First-principles data

ScRuPdAl (F-43m, No. 216); r2SCAN meta-GGA; unscreened free-carrier plasma energy ħω_p 2.77 eV; absorptance averaged over the solar spectrum in the opaque limit 44 %; fraction of daylight transmitted by a 10-nm-thick film 32 %; mean interband ε″ (800–2500 nm) 49
HfIr3B4 (P63/m, No. 176); r2SCAN meta-GGA; unscreened free-carrier plasma energy ħω_p 3.01 eV; minimum principal-axis bare plasma energy ħω_p,min 2.37 eV; absorptance averaged over the solar spectrum in the opaque limit 52 %; fraction of daylight transmitted by a 10-nm-thick film 22 %; energy width ΔE of the hyperbolic window 0.00 eV; mean interband ε″ (800–2500 nm) 20
ScPdPtAg (Pmmm, No. 47); r2SCAN meta-GGA; unscreened free-carrier plasma energy ħω_p 3.09 eV; minimum principal-axis bare plasma energy ħω_p,min 2.79 eV; lowest plasmon frequency 21.12 eV; absorptance averaged over the solar spectrum in the opaque limit 41 %; fraction of daylight transmitted by a 10-nm-thick film 12 %; energy width ΔE of the hyperbolic window 0.00 eV
MgWPt6 (Fm-3m, No. 225); r2SCAN meta-GGA; unscreened free-carrier plasma energy ħω_p 4.07 eV; absorptance averaged over the solar spectrum in the opaque limit 35 %; fraction of daylight transmitted by a 10-nm-thick film 11 %; mean interband ε″ (800–2500 nm) 50
Hf3Mn (Immm, No. 71); r2SCAN meta-GGA; unscreened free-carrier plasma energy ħω_p 4.09 eV; minimum principal-axis bare plasma energy ħω_p,min 3.67 eV; lowest plasmon frequency 18.31 eV; absorptance averaged over the solar spectrum in the opaque limit 45 %; fraction of daylight transmitted by a 10-nm-thick film 20 %; energy width ΔE of the hyperbolic window 0.00 eV
SrPd6As4 (P-6m2, No. 187); r2SCAN meta-GGA; unscreened free-carrier plasma energy ħω_p 3.63 eV; minimum principal-axis bare plasma energy ħω_p,min 3.29 eV; lowest plasmon frequency 15.68 eV; localized surface plasmon resonance quality factor −ε_1/ε_2 at 633 nm 0.40; absorptance averaged over the solar spectrum in the opaque limit 41 %; fraction of daylight transmitted by a 10-nm-thick film 39 %
Zr3Sn (Pm-3m); r2SCAN meta-GGA; unscreened free-carrier plasma energy ħω_p 4.12 eV; lowest plasmon frequency 16.08 eV; localized surface plasmon resonance quality factor −ε_1/ε_2 at 633 nm 0.11; absorptance averaged over the solar spectrum in the opaque limit 39 %; fraction of daylight transmitted by a 10-nm-thick film 27 %; mean interband ε″ (800–2500 nm) 44
ZrPt7Si2 (I4/mmm, No. 139); r2SCAN meta-GGA; unscreened free-carrier plasma energy ħω_p 4.44 eV; minimum principal-axis bare plasma energy ħω_p,min 3.83 eV; lowest plasmon frequency 17.39 eV; absorptance averaged over the solar spectrum in the opaque limit 44 %; fraction of daylight transmitted by a 10-nm-thick film 13 %; energy width ΔE of the hyperbolic window 0.00 eV
YHfZr2P4 (P2/m); r2SCAN meta-GGA; unscreened free-carrier plasma energy ħω_p 5.11 eV; minimum principal-axis bare plasma energy ħω_p,min 4.92 eV; lowest plasmon frequency 18.42 eV; absorptance averaged over the solar spectrum in the opaque limit 46 %; fraction of daylight transmitted by a 10-nm-thick film 46 %; energy width ΔE of the hyperbolic window 0.00 eV
Y3AgAu2 (P4/mmm, No. 123); r2SCAN meta-GGA; unscreened free-carrier plasma energy ħω_p 5.12 eV; minimum principal-axis bare plasma energy ħω_p,min 4.89 eV; lowest plasmon frequency 11.82 eV; localized surface plasmon resonance quality factor −ε_1/ε_2 at 633 nm 0.71; absorptance averaged over the solar spectrum in the opaque limit 38 %; fraction of daylight transmitted by a 10-nm-thick film 57 %
CsTa4S8 (R-3m, No. 166); r2SCAN+rVV10; unscreened free-carrier plasma energy ħω_p 3.74 eV; minimum principal-axis bare plasma energy ħω_p,min 0.40 eV; lowest plasmon frequency 2.53 eV; energy width of the transparent range above the plasmon 0.00 eV; localized surface plasmon resonance quality factor −ε_1/ε_2 at 633 nm 0.29; absorptance averaged over the solar spectrum in the opaque limit 58 %
Sc5Se5S2 (C2/m, No. 12); r2SCAN meta-GGA; unscreened free-carrier plasma energy ħω_p 1.90 eV; minimum principal-axis bare plasma energy ħω_p,min 0.95 eV; lowest plasmon frequency 18.87 eV; absorptance averaged over the solar spectrum in the opaque limit 72 %; fraction of daylight transmitted by a 10-nm-thick film 68 %; energy width ΔE of the hyperbolic window 0.09 eV